{"formula": "Hf(OEt)4 adsorbed on TiN(111), with a full layer of O in the places of the next N", "case": "undissociated, 0.68 molecules/nm²", "xc": "vdW-DF2", "remark": "an idealized termination; at best metastable, as a reacted form is lower in r2SCAN+rVV10; a bond of the surface opens", "shortest bond from adsorbate O to surface Ti [Å]": 1.98}